formula & case & theory & remark & distance along the interface normal from the film's last cations to the 1st electrode layer [Å] & buckling Δz of the first electrode plane [Å] & Bader charge per unit area of the electrode half nearer the interface [e/nm²] & average atoms-in-molecules (AIM) charge q(O) of the film's outermost oxygen [e] & maximum height of the film's O atoms above its outermost cation plane [Å] \\
\hline
short-circuited metal-insulator-metal stack (metal: Mo(110), insulator: wurtzite Al$_{0.67}$Sc$_{0.33}$N(0001)) & 8 cation planes thick, ordered alloy with zigzag chains of the rarer cation, bcc Mo strained to fit the film, abrupt single-domain model, with 1 N removed and 1 O added for each outermost cation at its top interface, polarized away from the top interface, at the interface that the polarization points away from & r2SCAN+rVV10 & not checked against measurements & 2.82 & 0.34 & -1.16 & -1.64 & 0.32 \\